Calculated properties

Within r²SCAN, AlMgLiF6 in P321, No. 150 is found to have a formation energy per atom of -3.73 eV/atom.

LiNaTe in P63/mmc, No. 194 was studied in PBE, where its formation energy per atom equals -0.96 eV/atom.